First-principles data

Within HSE06 hybrid DFT, Cd3Hg2Se3S2 (space group Cm) is found to have an average distance from Se to its 4 nearest neighbors of 2.660 Å and an average distance from S to its 4 nearest neighbors of 2.571 Å. Ge4 Pd4 S1 Se3 (space group P1, #1) was studied in r2SCAN meta-GGA, where its average distance from Se to its 4 nearest neighbors equals 2.540 Å. Within HSE06 hybrid DFT, Ga4 Li4 S4 Se1 Te3 (space group P1, #1) is found to have an average distance from Se to its 4 nearest neighbors of 2.531 Å. Within r2SCAN meta-GGA, Hg2 Mg1 Se3 (space group Cm, #8) is found to have an average distance from Se to its 4 nearest neighbors of 2.644 Å. Hg1 S1 Se1 Te1 Zn2 (space group Cm, #8) was studied in DFT (PBEsol), where its average distance from Se to its 4 nearest neighbors equals 2.541 Å and its average distance from Te to its 4 nearest neighbors equals 2.675 Å. Hg1 Mg1 Se2 Te2 Zn2 (space group C2, #5) was studied in HSE06 hybrid DFT, where its average distance from Se to its 4 nearest neighbors equals 2.565 Å and its average distance from Te to its 4 nearest neighbors equals 2.726 Å. Within r2SCAN+D3(BJ), Pd10 Se1 Sn2 Te3 (space group Amm2, #38) is found to have an average distance from Se to its 4 nearest neighbors of 2.503 Å. Hg2Zn3Se3Te2 (space group Cm) was studied in HSE06 hybrid DFT, where its average distance from Se to its 4 nearest neighbors equals 2.576 Å. Within HSE06 hybrid DFT, MgZn5STe4Se (space group Pm) is found to have an average distance from Se to its 4 nearest neighbors of 2.517 Å and an average distance from Te to its 4 nearest neighbors of 2.662 Å. Cd4 Hg1 S2 Se1 Te2 (space group Cm, #8) was studied in r2SCAN meta-GGA, where its average distance from Se to its 4 nearest neighbors equals 2.671 Å and its average distance from Te to its 4 nearest neighbors equals 2.814 Å.